Computed values

Calculations on the (11-20) surface of R8 Sn (R-3) (12.7 Å film, hydrogen-capped) with DFT (PBEsol) (remark: doubtful: the gap is so narrow that the bands may be crossed or inverted) yield a computed VBM–CBM gap of 0.0 eV. Measurements on bulk Sn (α (gray tin)) find a band gap of 0.0 eV. Calculations on a W substitutional on Mo (WMo) (site 1 of 2) in orthorhombic TaNbMo₂P₄ (Amm2, no. 38) (1 in 6) with DFT (PBE) (remark: doubtful: it relaxed to a cell whose proportions differ from the given one's by over 8%) yield a DOS near EF (about ±0.4 eV) of 0.430 states/eV per atom. Calculations on the (110) surface of zinc-blende GaBi (F-43m) (9.0 Å film) with DFT (PBE) yield an ionization energy of 4.0 eV. Calculations on an ultrathin sheet of Al₂TeSe with PBE0@PBE yield a computed maximum gap around the Fermi energy of 2.936 eV and a computed E_LUMO − E_HOMO of 2.936 eV.